Computed values

[r2SCAN] zincblende aluminium arsenide, O–O complex (OAs–OAs), q = +2, C2v (remark: further local modes may be missing): mean distance from O to 3 Al neighbours (for the other of the defect's two O, 64-site cell, one k-point) = 1.925 Å, mean distance from O to 3 Al neighbours (for one of the defect's two O, 64-site cell, one k-point) = 1.925 Å, net spin moment = 0 μB
[transition-state theory on rev-vdW-DF2//r2SCAN+rVV10] otherwise clean GaAs(111)A-2×2, reaction PH3(g) + CH3* → PH2* + CH4(g) (exchange with a surface group; the molecule's H atom bonds to the surface group's C atom, and the rest of the molecule stays on the surface) at a surface Ga atom, a neighbouring As bears H, 1.66 nm² cell (remark: not checked against measurements): log10 of the rate of crossing the barrier in s⁻¹ (from the gas at 1 Torr, per free site, 400 °C) = -2.6, log10 of the rate of crossing the barrier in s⁻¹ (from the gas at 1 Torr, per free site, 550 °C) = -1.7, log10 of the rate of crossing the barrier in s⁻¹ (from the gas at 1 Torr, per free site, 700 °C) = -1.1, log10 of the rate constant of crossing the barrier in s⁻¹ (from the adsorbed state, 400 °C) = 4.0, log10 of the rate constant of crossing the barrier in s⁻¹ (from the adsorbed state, 550 °C) = 5.4, log10 of the rate constant of crossing the barrier in s⁻¹ (from the adsorbed state, 700 °C) = 6.4
[r2SCAN] amorphous In-Ga-Zn-O (In:Ga:Zn = 3:2:1), O atom (bonded to 2 In and 2 Ga; 2.76 Å from the defect) at an O vacancy holding two H (charge 0; as two H on metals; the missing O was bonded to 2 In and 2 Ga; nearest metals Ga at 1.6 Å, Ga at 1.9 Å, In at 2.9 Å, In at 3.4 Å and In at 3.5 Å) (remark: not checked against measurements; a learned potential made the glass; includes a lasting rearrangement of the glass; with the core hole its sign may differ): initial-state O 1s binding-energy shift (relative to its element's mean in the defect-free film) = 0.57 eV, initial-state O 1s binding-energy shift (relative to the same atom without the defect) = 0.22 eV
[rev-vdW-DF2//r2SCAN+rVV10] initially unpassivated rhodium (100) surface with hydrogen adsorbed to an areal density of 10.5 atoms/nm², in-plane supercell area: 1.15 nm2 (remark: r2SCAN+rVV10 missed its lab check on level shifts; r2SCAN+rVV10's magnetism here may be an artefact): work function = 5.72 eV, change in work function from the unmodified surface = 0.34 eV
[rev-vdW-DF2] H(ads) on the Pt (111) facet, H coverage 10.6 atoms/nm² (5 per cell), most weakly bound adatom at its most stable site, the rest staying adsorbed: largest displacement of a host atom (in the cell, from all its H atoms together) = 0.08 Å, strain energy of the host lattice (in the cell, from all its H atoms together) = 0.08 eV
[transition-state theory on r2SCAN+rVV10] slab of Ge(111) whose top-layer atoms are each capped with one H, etch step (*Ge)SiH3 + HF(g) + H2O(g) → *GeH + H2O(g) + SiH3F(g) (HF breaking the last Si-Ge back bond, with H2O as the proton's relay), lateral cell size: 1.25 nm² (remark: this method missed its lab check on barriers): log10 of the rate constant of crossing the barrier in s⁻¹ (from the adsorbed state, 25 °C) = -6.0, log10 of the rate constant of crossing the barrier in s⁻¹ (from the adsorbed state, 250 °C) = 0.8, log10 of the rate constant of crossing the barrier in s⁻¹ (from the adsorbed state, 600 °C) = 4.2
[PBE0-D3(BJ)//ωB97X-D3(BJ)] gaseous Y(NH2)(OEt)2, name: amidodiethoxoyttrium (remark: not checked against measurements): vertical ionization energy = 8.38 eV, adiabatic ionization energy = 7.82 eV, vertical electron affinity = 0.25 eV, adiabatic electron affinity = 0.46 eV, anion vertical detachment energy = 0.63 eV
[r2SCAN] amorphous In-Ga-Zn-O (In:Ga:Zn = 1:3:6), Ga atom (bonded to 4 O at 1.83 to 1.89 Å) (the highest in coupling of 3 such), pristine structure from quench run 5 (remark: such values missed their lab check; a learned potential made the glass): quadrupole coupling C_Q of ⁷¹Ga = 14.1 MHz, field-gradient asymmetry η = 0.84
[DD-PBE0 on HSE06 geometries] cassiterite (tin(IV) oxide), Ga–N complex (GaSn–NO), charge -1, spin 1/2, about C2v symmetry, nucleus: Sn with 5 O at 2.07 to 2.09 Å and 1 N at 2.11 Å, 2.11 Å from the atom with the most spin, mean of 2 alike: net spin on the atom (in its Voronoi cell) = -0.005 electrons
[TASK on r2SCAN geometries] cubic BN (F-43m) with C on 3.12% of the B sites (2.7×10²¹ cm⁻³), periodic array of neutral dopants, at the undoped r2SCAN lattice, site symmetry 3m, no spin-orbit coupling (remark: not checked against measurements): calculated mean energy of the majority-spin C p level in the gap (above the valence band edge) = 3.53 eV, calculated bottom of the majority-spin C p level in the gap (above the valence band edge) = 3.26 eV, calculated top of the majority-spin C p level in the gap (above the valence band edge) = 3.65 eV, filling of the majority-spin C p level in the gap = 100 %, share on C of the majority-spin C p level in the gap = 45 %
[r2SCAN] amorphous In-Ga-Zn-O (In:Ga:Zn = 5:1:3), In atom (bonded to 5 O; 3.83 Å from the defect) at interstitial H (charge -1; as a hydroxyl; nearest metals Zn at 2.6 Å, In at 2.6 Å, Ga at 2.6 Å, Zn at 2.6 Å and Ga at 2.7 Å) (remark: such values missed their lab check, which had only other elements; a learned potential made the glass; it may ionize in a larger cell; metals trap two of the electrons, and in HSE06 such forms are almost never as stable as charge +1; includes a lasting rearrangement of the glass): quadrupole coupling C_Q of ¹¹⁵In = 257 MHz, field-gradient asymmetry η = 0.18
[r2SCAN on r2SCAN+rVV10 geometries] hydroxylated m-HfO2(-111) surface with terminal OH, bridging OH and H2O coverages of 2.3, 2.3 and 2.3 nm⁻², C atom (in C4H10AlO; bonded to 3 H and C; one of 2 alike) of the adsorbed product of the step O-H* + AlMe2(OiPr) → O-AlMe(OiPr)* + CH4, areal coverage of 0.76 per square nanometer (remark: the product may have lower forms): Bader charge of C (ground state) = 0.00 e, Bader charge of C (with the core hole, counting its charge) = -1.10 e, adsorbate's gain of Bader electrons with the core hole (which overstates the charge transfer) = 0.10, range of the initial-state C 1s shifts over the like atoms (highest less lowest) = 0.12 eV
[HSE06] tetragonal strontium titanium trioxide (space group I4/mcm), Al–vacancy complex (AlTi–VO), charge state +2, S = 1/2, at the O site coordinated by 4 Sr and 2 Ti at an average distance of 2.49 Å, approximately C1 symmetry (remark: some of the distortion may be the host's own): net spin on all the Al atoms = -0.01 electrons, net spin on all the O atoms = 1.04 electrons, net spin on all the Sr atoms = -0.01 electrons, net spin on all the Ti atoms = -0.02 electrons
[rev-vdW-DF2] Si2Cl6 adsorbed on F-precovered (13.7 nm⁻²) Si-terminated NbSi2(10-12), periodic surface cell of 1.53 square nanometres (remark: the surface itself rearranges; may include a further rebuilding of the surface): longest Cl-Si bond length within the adsorbate = 2.06 Å, Si-Si bond length within the adsorbate = 2.35 Å
[DD-RSH-CAM] rhombohedral LaAlO3 (space group R-3c), interstitial Mo (remark: a lower state may be missing; the guest may have taken a host atom's site; this method missed its lab check): highest stable charge = 6 e
[PBEsol] polar orthorhombic HfO2 (space group Pca2_1) with 6.25% of the cations replaced by Mg and 12.5% by Nb, stress-free, one SQS (Hf26Nb4Mg2O64), homogeneous switching, polar layers become spacers and spacers become polar (remark: the same calculation in r2SCAN+rVV10 missed its lab check; real films switch at far lower fields): intrinsic coercive field from the path's steepest slope (forward) = 10.0 MV/cm, intrinsic coercive field from the path's steepest slope (backward) = 13.1 MV/cm
[r2SCAN] amorphous In-Ga-Zn oxide (In:Ga:Zn = 1:3:2), Zn atom (neighbours O at 2.02, 2.03, 2.03 and 2.17 Å; H at 1.83 Å; nearest metal Zn at 2.96 Å; 1.83 Å from the defect) at interstitial H (charge -1; as H on metal; nearest metals Zn at 1.8 Å, In at 2.0 Å, Zn at 2.6 Å, Ga at 2.8 Å and Ga at 2.9 Å) (remark: not checked against measurements; a learned potential made the glass; usually not the lowest form at this charge; without the cell's charged background, about 0.2 eV higher per unit of positive charge; with the core hole its sign may differ): initial-state Zn 1s binding-energy shift (relative to its element's mean in the defect-free film) = 0.16 eV, initial-state Zn 1s binding-energy shift (relative to the same atom without the defect) = -0.18 eV
[LAK on r2SCAN geometries] a-InZnO (In:Zn = 2:1), Zn atom (bonded to 5 O; to 4 O without the defect; 3.22 Å from the defect) at an O vacancy holding one H (charge -1; as H on metal; the missing O was bonded to 3 In; nearest metals In at 1.8 Å, In at 2.0 Å, In at 3.0 Å, In at 3.5 Å and Zn at 3.5 Å) (remark: such values missed their lab check; a learned potential made the glass; it may ionize in a larger cell; metals trap two of the electrons, and in HSE06 such forms are almost never as stable as charge +1; includes a lasting rearrangement of the glass): quadrupole coupling C_Q of ⁶⁷Zn = -18.1 MHz
[HSE06 band edges on the r2SCAN+rVV10 line-up] tetragonal (P4mm) PbTiO3(001) sandwiched between short-circuited Cu(001) electrodes, film of 16 cation layers, bottom termination TiO2, top termination PbO, face-centred cubic Cu electrodes matched to the film lattice, ideal abrupt interfaces, single-domain, P directed away from the bottom interface (remark: this method missed its lab check; the electrode is strained by up to 8.7%; a band edge is near the Fermi level in r2SCAN+rVV10, so carriers may spill into the film): electron barrier (interface that the polarization points away from) = 1.47 eV, electron barrier (interface that the polarization points toward) = 0.72 eV, hole barrier (interface that the polarization points away from) = 1.45 eV, hole barrier (interface that the polarization points toward) = 2.20 eV
[PBEsol] W self-diffusion along the Σ11 (332)[1-10] symmetric tilt grain boundary in bcc W (remark: the same calculation in r2SCAN missed its lab check): migration barrier of the W vacancy (along [1-10]) = 1.44 eV, migration barrier of the W vacancy (along [11-3]) = 1.23 eV, migration barrier of the W self-interstitial (along [1-10]) = 0.97 eV, migration barrier of the W self-interstitial (along [11-3]) = 0.60 eV
[RPBE-D3//r2SCAN+rVV10] acetylacetone (enol) adsorbed on bare β-Si3N4(10-10), molecular adsorption, coverage 0.76 nm⁻² (remark: not checked against measurements; at best metastable, as a reacted form is lower in r2SCAN+rVV10; a bond of the surface opens): adsorption energy (negative if bound) = -3.09 eV
[r2SCAN+rVV10] hydroxylated hexagonal La2O3(0001), with 10.0 OH per nm², surface O atom (bonded to H and 2 La, and to Si of the adsorbate; donating an H bond to Cl; 0.3 Å above the adsorbate-free surface's top heavy atom; one of 2 alike) beside reacted SiH2Cl2 (split into SiH2 (on O) and 2 × Cl (on La)), coverage 0.83 per nm² (remark: one of several forms of this termination; the surface is metastable, as it has a lower form; other products may be lower): bond length O-H = 1.02 Å, shortest bond length O-La = 2.73 Å, longest bond length O-La = 2.92 Å, bond length O-Si (to the adsorbate) = 1.66 Å, hydrogen-bond length from H to its acceptor (donated to Cl) = 1.90 Å
[LAK with a full core hole on r2SCAN geometries] a-GaZnO (Ga:Zn = 5:1), O atom (neighbours Ga at 1.85 Å (which has 4 O), Ga at 1.90 Å (4 O), Ga at 1.94 Å (3 O); 2.88 Å from the defect) at an O vacancy (charge 0; the missing O was bonded to 2 Ga and 1 Zn; nearest metals Ga at 1.6 Å, Ga at 1.7 Å, Zn at 2.6 Å, Ga at 3.0 Å and Ga at 3.3 Å) (remark: such values missed their lab check; a learned potential made the glass): shift of the onset of the O K-edge absorption (relative to the same atom without the defect) = -0.33 eV, shift of the centroid of the O K-edge absorption (relative to the same atom without the defect) = 0.03 eV
[PBEsol + harmonic transition-state theory on rescaled r2SCAN geometries and vibrations] orthorhombic titanium monosilicide (space group Pnma), interstitial S (S_i) diffusion, along [010], the fastest diffusion direction (remark: not checked against measurements; most of the impurity would be trapped at vacancies, so a measured diffusivity would be lower): log10 of the diffusivity in m²/s (100 °C) = -27.7, log10 of the diffusivity in m²/s (400 °C) = -18.1, log10 of the diffusivity in m²/s (800 °C) = -13.7, activation energy of diffusion (Arrhenius slope at 400 °C) = 1.58 eV, log10 of the diffusion prefactor D0 in m²/s (400 °C) = -6.3
[optB88-vdW//rev-vdW-DF2] decomposition Al(C2H5)3I* → Al(C2H5)2I* + C2H5* on CuAl(001) in its η2 phase (Al/Cu-terminated, axes b < c < a) (remark: this method puts whole depositions too far uphill): reaction energy (each species adsorbed separately) = -0.76 eV
[harmonic transition-state theory on optB88-vdW//rev-vdW-DF2] reaction Cu(acac)* → Cu* + acac* on Al/Cu-terminated θ-CuAl2(101), acac: acetylacetonate (remark: the same calculation in rev-vdW-DF2 missed its lab check on barriers; the surface itself rearranges; no saddle, as the path falls straight to the products): log10 of the forward rate constant in s⁻¹ (200 °C) = 13.0, log10 of the forward rate constant in s⁻¹ (300 °C) = 13.1, log10 of the forward rate constant in s⁻¹ (400 °C) = 13.1, log10 of the backward rate constant in s⁻¹ (300 °C, per site at unit coverages) = 11.1
[harmonic transition-state theory on optB88-vdW//rev-vdW-DF2] reaction H2* → 2 H* on Ni/Si-terminated NiSi(111) precovered with 1.9 (EtCp) per nm², periodic surface cell of 1.54 square nanometres (remark: the same calculation in rev-vdW-DF2 missed its lab check on clean surfaces' barriers): log10 of the forward rate constant in s⁻¹ (200 °C) = 7.7, log10 of the forward rate constant in s⁻¹ (300 °C) = 8.1, log10 of the forward rate constant in s⁻¹ (400 °C) = 8.4, log10 of the backward rate constant in s⁻¹ (300 °C, per site at unit coverages) = 1.0
[rev-vdW-DF2] CH3CH2I(ad) → C2H5(ad) + I(ad) on Cp/Mo(110) (Cp precoverage 2.3 × 10¹⁴ cm⁻²), periodic surface cell of 1.75 square nanometres (remark: this method missed its lab check on clean surfaces' barriers): activation barrier from the adsorbed reactant = 0.27 eV, reverse activation barrier from the separately adsorbed products = 2.41 eV
[HSE06] diamond (carbon), Zn at a substitutional site (ZnC), charge 0, spin 1, about C2v symmetry, nucleus: C with 4 C at 1.53 to 1.55 Å, 4.53 Å from the atom with the most spin, mean of 4 alike: isotropic ¹³C hyperfine coupling a = 5.46 MHz, axial ¹³C hyperfine coupling b (A∥ = a + 2b) = 1.15 MHz, net spin on the atom (in its Voronoi cell) = 0.015 electrons, net s spin on the atom (in its PAW sphere) = 0.002 electrons, net p spin on the atom (in its PAW sphere) = 0.010 electrons
[r2SCAN] InGaZnO4 (R3m) with Sb on 4% of the In sites (4.9×10²⁰ cm⁻³), crystal with Ga and Zn in separate layers, periodic array of neutral dopants, at the undoped r2SCAN lattice, site symmetry 3m (remark: not checked against measurements): mean nearest-neighbor distance of Sb = 2.249 Å, shortest nearest-neighbor distance of Sb = 2.207 Å, longest nearest-neighbor distance of Sb = 2.291 Å, displacement of Sb from the lattice site = 0.12 Å, mean nearest-neighbor distance of the replaced atom in the undoped host = 2.188 Å
[PBEsol on rescaled r2SCAN geometries] cubic elemental tantalum (space group Im-3m), Br–vacancy complex, Br coordinated by 11 Ta, vacancy formation energy included, Br from HBr releasing H2 (remark: not checked against measurements): solution energy (without zero-point energy) = 2.39 eV, solution energy (with zero-point energy from r2SCAN) = 2.37 eV
[PBE0-D3(BJ) on r2SCAN+rVV10 geometries] As2Se3 in non-crystalline form, one triplet O2 molecule, at one supercell's bottleneck, with a closest O–As contact of 2.64 Å and its centre 2.51 Å from the nearest atom of the empty host (remark: not checked against measurements; a learned potential made the glass; the search can miss sites where the gas takes an electron or reacts; what the saddle joins is unconfirmed; the barrier is only a lower bound for its path): barrier to permeation (highest point of the easiest path through the glass, relative to the free gas) = 0.96 eV, barrier to diffusion (highest point of the easiest path through the glass, relative to the lowest site) = 0.92 eV